DFT results

1. InGaZnO4 (amorphous, low density, 5.24 g/cm³), Zn atom (neighbours O at 1.88, 1.92, 1.96 and 2.37 Å; nearest metal Ga at 2.90 Å), pristine, quenched model 7: LAK ΔSCF on r2SCAN geometries (remark: not checked against measurements; a learned potential made the glass) core-level Zn 2p binding-energy shift (relative to its element's mean in the defect-free film) 0.67 eV
2. alpha-quartz SiO2 (P3221), F on O's site next to a vacancy of Si, charge +1, C1 symmetry, local vibrational mode: the highest of 2 found about its light atoms, an asymmetric O-O-Si stretch, in a phonon gap: RPBE at r2SCAN's lattice (remark: its lab check passed, but had no case like this; further local modes may be missing) harmonic wavenumber (72-site cell, one k-point) 879 cm-1